Q: What does PBEsol ΔSCF on r²SCAN geometries give for a complex of substitutional B on the Ga site and substitutional Zn on the Ga site in ZB GaAs (charge -1, atom: B with 4 As at 2.15 to 2.18 Å, part of the defect) (remark: such values missed their lab check, which had only other elements; one k-point can split like atoms by about 0.3 eV)?
A: The ΔE_B(B 1s) relative to B_Ga (q = 0) is -0.27 eV.